Calculated properties

When HgH2SCl2 in No. 36 is calculated with r2SCAN+rVV10, the principal EFG component V_zz at the Hg site is -23.4 ×10²¹ V/m², the η of the EFG at Hg is 0.90, the size of the Hg NMR quadrupolar coupling C_Q is 219 MHz and the highest ν_NQR(Hg) is 123 MHz.